We ran mBEEF on NbNi₂Si₂ (I4/mmm) and found that its volume per atom is 12.5 Å^3/atom.
We ran PET-OMAD-S (machine-learned potential) on O₂Sc₂Te (P3̄m1) and found that its volume per atom is 15.5 Å^3/atom.
We ran DFT-PBEsol on InSc (P4/mmm) and found that its calculated energy gap is 0.00 eV.
We ran DFT-HSE06 on SrHfSe3 (P-1) and found that its calculated energy gap is 1.16 eV.
We ran rev-vdW-DF2 on HS₂Ta (R3m) and found that its wavenumber of the lowest-lying optical phonon at the Brillouin zone centre (negative if imaginary) is 255.8 cm-1.
When CuPt-ordered In₀.₅Ga₀.₅P (biaxial ε_∥ = +2%, (101̄0) plane) is calculated with BEEF-vdW, the energy relative to the unstrained structure is 7.506 meV/atom and the avg. in-plane stress (+ = tension) is 2.520 GPa.
When Mn₂P₂Sr (P3̄m1) is calculated with HISS (remark: doubtful: it relaxed to a cell whose proportions differ from the given one's by over 8%; without LO-TO splitting), the highest-frequency Γ mode without LO–TO splitting is 284 cm-1.
When delafossite silver aluminium oxide (R3̄m) (biaxial ε_∥ = +0.75%, (101̄0) plane) is calculated with evGW0@PBEsol, the calculated lowest direct band-gap energy E_dir is 3.703 eV.
We ran RPA@r2SCAN on Ba2SCl2 (P-3m1) and found that its formation energy is -2.72 eV atom⁻¹.
We ran DD-PBE0 on Cu₂S₂Se₂SiZn (Fmm2) (under 2 GPa pressure) and found that its calculated lowest direct band-gap energy E_dir is 1.886 eV.
When InGa4Sb5 (R3m) (at 1.5 GPa) is calculated with DFT-r2SCAN, the (V − V_0)/V_0 is -2.743 %.
We ran HSE06+D3 on Br₂Se₂Ti (C2/m) and found that its crystal density is 4.676 g/cm³, its mean nearest-neighbour (NN) spacing is 2.458 angstrom, its a-axis lattice constant is 6.634 angstrom, its unit-cell parameter b is 11.85 angstrom, its length of lattice vector c is 7.196 angstrom and its cell angle beta (conventional cell) is 113.3 °.